Co5FeSi2 in P4/mmm, no. 123 was studied in r2SCAN, where its density equals 7.87 g/cm³, its energy above competing phases equals -6 meV/atom, its cohesive energy equals 5.02 eV/atom and its states at Fermi level equals 0.38 per eV per atom.

Within r2SCAN, Sc33GeN31 in P4mm is found to have a density of 4.31 g/cm³, an energy above competing phases of 46 meV/atom, a cohesive energy of 6.46 eV/atom and a states at Fermi level of 0.10 per eV per atom.

Within r2SCAN, BaOs2P2 in I4/mmm, no. 139 is found to have a density of 9.55 g/cm³, an energy above competing phases of -132 meV/atom, a cohesive energy of 5.82 eV/atom and a states at Fermi level of 0.34 per eV per atom.

Within r²SCAN+rVV10, Bi7Te9Y8 in P-4m2, no. 115 is found to have a density of 7.81 g/cm³, an energy above competing phases of 21 meV/atom, a cohesive energy of 4.36 eV/atom and a states at Fermi level of 0.16 per eV per atom.

Cs5Na4Te4 in I4/mmm, no. 139 was studied in r²SCAN+rVV10, where its density equals 3.73 g/cm³, its energy above competing phases equals 22 meV/atom, its cohesive energy equals 2.55 eV/atom and its states at Fermi level equals 0.13 per eV per atom.

Nb6RhGa in Pm-3 was studied in r2SCAN, where its density equals 8.86 g/cm³, its energy above competing phases equals 17 meV/atom, its cohesive energy equals 6.15 eV/atom and its states at Fermi level equals 1.08 per eV per atom.

Within r2SCAN, Al2MnScSiZr in Cmc21, no. 36 is found to have a density of 4.51 g/cm³, an energy above competing phases of 94 meV/atom, a cohesive energy of 4.69 eV/atom and a states at Fermi level of 0.49 per eV per atom.

Within r²SCAN+rVV10, CaCs2Lu4Te8 in Pmma, no. 51 is found to have a density of 6.37 g/cm³, an energy above competing phases of 19 meV/atom and a cohesive energy of 4.42 eV/atom.